Calculated properties

SrAgAl4 (space group Cmcm); r2SCAN meta-GGA; nearest neighbours (Ag–Al) 2.55 Å; nearest neighbours (Al–Al) 2.68 Å; nearest neighbours (Sr–Al) 3.07 Å
Ca2AgAu4Sn3 (space group P-4m2, tetragonal); r2SCAN meta-GGA; interband ε2 (0.5 eV) 74; interband ε2 (0.75 eV) 36; interband ε2 (1 eV) 20; interband ε2 (1.25 eV) 16; interband ε2 (1.5 eV) 15; interband ε2 (2 eV) 15
BaCuGa (space group P2_13, cubic); r2SCAN meta-GGA; formation energy -0.34 eV per atom
Li2TlVSe4 (space group I-42m, tetragonal); r2SCAN+rVV10 shifted to the HSE06 gap; theoretical onset above band gap 0.00 eV; onset of direct absorption at 10 per μm 1.56 eV; direct absorption at 589 nm 22 per μm; efficiency of an ideal solar cell 0.5 μm thick by direct absorption 32.6 %
LaNi5Cu7 (space group Imm2, orthorhombic); r2SCAN meta-GGA; plasma frequency 3.49 eV; rms Fermi velocity 3.16 ×10⁵ m/s; resistivity times mean free path 13.5 ×10⁻¹⁶ Ω m²; lowest plasma frequency 3.21 eV; highest plasma frequency 3.74 eV; resistivity times mean free path along best axis 11.7 ×10⁻¹⁶ Ω m²
CuCoP2O7 (space group P1, triclinic); r2SCAN+U; nearest neighbours (P–O) 1.51 Å; nearest neighbours (Cu–O) 1.91 Å; nearest neighbours (Co–O) 1.96 Å
Ti3Nb3Ge2 (space group R32, rhombohedral); r2SCAN meta-GGA; site moments (Ti) 0.26 μB
K3NpF6 (space group P2_1/c, monoclinic); r2SCAN meta-GGA; net magnetic moment 0.40 μB per atom
Ba4IrAg2 (space group C2/m, monoclinic); r2SCAN meta-GGA; colour CIELAB (L*) 73; colour CIELAB (a*) 2; colour CIELAB (b*) 0.00; colour CIELAB (C*) 2
Co2PaReO8 (space group Cmmm, orthorhombic); r2SCAN+U; electron mass (along c) 0.93 m_e; electron mass (along b) 3.1 m_e; electron mass (along a) 31 m_e
HfZrAuN (space group Cmcm, orthorhombic); r2SCAN meta-GGA; interband ε2 (3 eV) 11; interband ε2 (5 eV) 8.8
PdAu3In2 (space group C2/m, monoclinic); r2SCAN meta-GGA; electrons per atom (filled shells, In 5p) 2.1; band centre from the Fermi level (filled shells, In 5p) -3.91 eV
YNiZnSi2 (space group I-4m2, tetragonal); r2SCAN meta-GGA; shear modulus 79.5 GPa; Young's modulus 197 GPa; Poisson ratio 0.24; density 5.71 g/cm³; hydrostatic bulk modulus 125 GPa; universal anisotropy index 0.12
HgFePuO6 (space group P-31c, trigonal); r2SCAN+U shifted to the HSE06 gap; refractive index at 589 nm (across c) 3.07; refractive index at 589 nm (along c) 2.70
CaNi5Zn7 (space group Imm2); r2SCAN meta-GGA; wavelength (dip in reflectance) 480 nm; reflectance (dip in reflectance) 53 %
Nb3VSn2C2 (space group P3m1, trigonal); r2SCAN meta-GGA; resistivity times mean free path along worst axis 21.6 ×10⁻¹⁶ Ω m²
Au2ZrAl (space group Fm-3m, cubic), gold-197 Mössbauer spectra; r2SCAN meta-GGA; quadrupole splitting (Au) 0.00 mm/s
Ca8Pd2Ag (space group Cm, monoclinic); r2SCAN meta-GGA; theoretical band gap 0.00 eV
K2PdS8O26 (space group P-1, triclinic); r2SCAN shifted to the HSE06 gap; onset of direct absorption at 1 per μm 5.05 eV; theoretical onset above band gap 1.24 eV; onset of direct absorption at 10 per μm 5.08 eV; direct absorption at 589 nm 0.00 per μm; efficiency of an ideal solar cell 0.5 μm thick by direct absorption 0.0 %
Y4TeSeS2 (space group P2/m); r2SCAN meta-GGA; formation energy -2.02 eV per atom
TaNbIrPt (space group Pmmm, orthorhombic); r2SCAN meta-GGA; mean interband ε2 from 800 to 2500 nm 16
VAgGa (space group P4/nmm); r2SCAN meta-GGA; mean Bader basin volume (V) 12.0 Å³; mean Bader basin volume (Ag) 18.2 Å³; mean Bader basin volume (Ga) 15.7 Å³
FeTi2O2(PO4)2 (space group P2_1/c, monoclinic); HSE06 hybrid DFT; theoretical least direct gap 2.67 eV
MoFeRuZn (space group F-43m); r2SCAN meta-GGA; nearest neighbours (Fe–Zn) 2.61 Å; nearest neighbours (Mo–Fe) 2.61 Å; nearest neighbours (Mo–Ru) 2.61 Å